We ran optB88-vdW//rev-vdW-DF2 on SiH3SiH2SiH2 adsorbed on Ni/Si-terminated NiSi(111) precovered with 0.6 iPr-dad per nm² (1.54 nm² cell, iPr-dad: 1,4-diisopropyl-1,4-diazabutadiene) (remark: the same calculation in rev-vdW-DF2 missed its lab check on clean surfaces) and found that its E_f (vs. SiH4(g), H2(g)) is -1.13 eV.
When an O atom (neighbours Zn at 1.97 Å (which has 4 O), In at 2.02 Å (5 O), Zn at 2.04 Å (5 O); 3.74 Å from the defect) at an O vacancy (charge 0; the missing O was bonded to 1 In and 3 Zn; nearest metals Zn at 1.9 Å, In at 2.2 Å, Zn at 2.3 Å, Zn at 2.3 Å and In at 3.3 Å) in amorphous In-Zn oxide (In:Zn = 2:1) (1 eV broadening, energy scale calibrated to ZnO's measured peak) is calculated with LAK with a full core hole on r²SCAN geometries (remark: such values missed their lab check; a learned potential made the glass; includes a lasting rearrangement of the glass), the rising-edge energy at 0.25 Mb in the O K-edge absorption spectrum is 530.73 eV, the O K-edge XAS centroid (528–548 eV) is 538.28 eV, the position of the 1st of 3 absorption peaks at the O K edge is 532.5 eV, the O K-edge XAS peak position (peak 2 of 3) is 534.7 eV and the hν at O K-edge XAS peak 3 of 3 is 541.3 eV.
We ran HSE06 on r²SCAN geometries on an O atom (neighbours Ga at 1.81 Å (which has 4 O), Zn at 1.88 Å (4 O), Ga at 1.88 Å (3 O); 2.51 Å from the defect) at an O vacancy with one H 3.0 Å away (charge 0; as H on metal; the missing O was bonded to 2 Ga and 2 Zn; the metals nearest to the vacant site are Ga at 1.9 Å, Zn at 2.1 Å, Ga at 2.1 Å, Zn at 3.2 Å and Ga at 3.2 Å) in amorphous Ga-Zn mixed oxide with a molar Ga-to-Zn ratio of 2:1 (remark: a learned potential made the glass; this form is never the stable one in HSE06) and found that its s contribution to the local spin moment in the PAW sphere is 0.003 electrons and its p-electron spin moment of the atom within its PAW sphere is 0.032 electrons.
When the homogeneous gas-phase step Co(2,4-pentanedionate)2 + CH3 ⟶ Co(CH3C(O)CHC(CH2)O)(2,4-pentanedionate) + CH4 (acac: acetylacetonate) is calculated with r²SCAN-D4//ωB97X-D3(BJ) (remark: the same calculation in ωB97M-V missed its lab check on activation energies), the activation enthalpy at 298 K (from separated reactants, quintet path) is 21.0 kJ/mol.
We ran optB88-vdW on rev-vdW-DF2 geometries on an ordered monolayer of the alkyne C6H10 (R-C≡CH → RCC* + ½ H2, R = butyl) on adsorbate-free Ag(111) surface (remark: this kind of calculation missed its lab check) and found that its energetically most favorable coverage on a per-molecule basis (out of 3.97, 4.63 and 5.56) is 3.97 molecules/nm².
We ran ωB97X-D3(BJ) on the gas-phase protolysis Rh(CH3O)2Cl + CH3OH → Rh(CH3O)3 + HCl and found that its activation entropy at 298 K and 1 bar relative to the separated reactants on the singlet surface is -170.3 J/(mol K) and its ZPE(TS) − ΣZPE(isolated reactants) for the singlet path is -7.6 kJ mol⁻¹.
We ran r²SCAN+rVV10 on an N atom (bonded to N, and to N and Si of the surface) of intact adsorbed N2O on pristine β-Si3N4(0001) (coverage 0.67 per nm²) (remark: the surface is metastable, as it has a lower form) and found that its N-N bond distance is 1.26 angstrom, its nitrogen–nitrogen bond length to the surface is 1.37 angstrom, its distance from adsorbate N to the bonded surface Si atom is 2.16 angstrom and its vertical distance above the highest heavy atom of the adsorbate-free surface is 0.5 angstrom.
When AlH(CH3)2 coadsorbed with a pre-existing Cp adlayer (3.0 per nm²) on Al/Sc-terminated Al3Sc(111) (2.03 nm² cell) is calculated with RPBE//rev-vdW-DF2 (remark: the same calculation in rev-vdW-DF2 missed its lab check on clean surfaces; the surface itself rearranges; an adsorbed state may be short-lived; may include a further rebuilding of the surface; the clean surface's cell may differ in width), the weakening of adsorption relative to the clean surface (positive if weaker) is 0.59 eV.
We ran r²SCAN+rVV10 on La-doped polar orthorhombic Hf0.5Zr0.5O2 (Pca2₁) with La on 12.5% of cation sites and charge-compensating vacancies on 3.12% of O sites (clamped to the polar phase's (001) plane at 0% biaxial strain, in its own lowest orientation, one quasi-random Hf14Zr14La4O62 cell) and found that its average Bader charge of La is 2.15 e, its average Bader charge of Hf is 2.72 e, its average Bader charge of Zr is 2.67 e and its average Bader charge of O is -1.36 e.
When an O atom (bonded to 2 In and 2 Ga; 2.72 Å from the defect) at an O vacancy holding two H (charge 0; as two H on metals; the missing O was bonded to 2 In, 1 Ga and 1 Zn; nearest metals Zn at 1.7 Å, Ga at 2.0 Å, In at 2.8 Å, In at 2.8 Å and In at 3.2 Å) in non-crystalline In–Ga–Zn oxide with [In]:[Ga]:[Zn] = 3:2:1 is calculated with HSE06 on r²SCAN geometries (remark: such values missed their lab check; a learned potential made the glass; includes a lasting rearrangement of the glass), the ¹⁷O C_Q is -2.37 MHz.
When the reaction HI* → H* + I* on Ir(111) precovered with 7.8 Cl per nm² (1.03 nm² cell) is calculated with RPBE//rev-vdW-DF2 (remark: not checked against measurements; the layer rearranges into a higher form than its reference, and a lower one may exist; the search may have missed a lower arrangement of the layer), the reaction energy for separately adsorbed reactants and products is -0.70 eV.
We ran HSE on substitutional Ga on the Si site near the interface of SiO2 on the polar faces of Al0.25Ga0.75N (1.8 Å into the amorphous SiO2 from interface 1, the metal face, (0001), of Al0.25Ga0.75N against SiO2, at a site bonded to 4 O) (remark: one site in one model) and found that its total spin magnetic moment (q = +1) is 0.00 μ_B, its minimum bond length at the Ga atom (Ga–O bond), charge state +1 is 1.741 angstrom and its Q(Ga) from IAO analysis, charge state +1 is 1.24 e.